Simulation summary

InCrNbO7 (space group P3) was studied in r²SCAN+rVV10, where its formation energy equals -2.13 eV/atom.
Within r2SCAN meta-GGA, SrCu2ZnSe3 (space group Pnma) is found to have a formation energy of -0.88 eV/atom.
orthorhombic ReAl2 (space group Immm) (non-spin-polarized) was studied in r2SCAN meta-GGA, where its formation energy equals -0.29 eV/atom.
trigonal InSiSe3 (space group P-31m) was studied in r²SCAN+rVV10, where its formation energy equals -0.61 eV/atom.
Within DFT (PBEsol), MgPtZn2 (space group I4/mmm) is found to have a formation energy of -0.50 eV/atom.
Within r2SCAN meta-GGA, rhombohedral Ga2Al2Ge4TeSe3 (space group R3m) is found to have a formation energy of -0.47 eV/atom.
monoclinic Y4Hf6Ga2N5 (space group C2/m) was studied in DFT (PBEsol), where its formation energy equals -1.31 eV/atom.
cubic Li10RhIrPd8In12 (space group F-43m) was studied in r²SCAN+rVV10, where its formation energy equals -0.51 eV/atom.
rhombohedral Sc8Hf6N9 (space group R3m) was studied in r2SCAN meta-GGA, where its formation energy equals -1.68 eV/atom.
cubic NiB32As32 (space group P-43m) was studied in r2SCAN meta-GGA, where its formation energy equals -0.06 eV/atom.
Within r²SCAN+rVV10, MgGa2Se4 (space group Pnnm) is found to have a formation energy of -0.87 eV/atom.
Within r2SCAN meta-GGA, tetragonal CsScO2 (space group I-42d) is found to have a formation energy of -2.92 eV/atom.